First-principles data

compound & space group & case & method & remark & result \\
\hline
LaZn2In & Cmcm & - & PET-OMat-S (machine-learned potential) & without LO-TO splitting & highest zone-center phonon 181 cm⁻¹ \\
Na2IrF6 (sodium hexafluoroiridate(IV)) & P-31m & +1% biaxial strain in the (0001) plane, other dimensions held & HSE06 hybrid DFT & - & largest spin moment on one atom 0.634 μB; energy relative to the unstrained cell 0.767 meV/atom; mean in-plane stress, positive in tension 0.878 GPa \\
Zr2AlO & P6_3/mmc & - & GAM & - & volume 16.1 Å³ per atom \\
CrCoPt2 & P4/mmm & +4.5% biaxial strain in the (001) plane & GGA-PBEsol & doubtful & density of states within about 0.2 eV of the Fermi level 1.179 states/eV per atom; mean Fermi velocity 2.396 10⁵ m/s; spin polarisation near the Fermi level 92.44 %; largest spin moment on one atom 2.777 μB; energy relative to the unstrained cell 53.77 meV/atom; mean in-plane stress, positive in tension 12.45 GPa \\
LaScAl2O6 & P4/mmm & - & GGA-PBEsol & - & volume 10.1 Å³ per atom \\
TiNbNi2Zn2 & P-3m1 & - & WC & - & density of states within about 0.2 eV of the Fermi level 0.475 states/eV per atom \\
hafnon (hafnium silicate) & - & -1.5% uniaxial strain along [110] & r2SCAN meta-GGA & - & mean transverse strain 0.547 % \\
ScCsSe2O8 & P-3m1 & - & HSE06 hybrid DFT & doubtful & hole mass (harmonic mean over directions) 2.788 m_e \\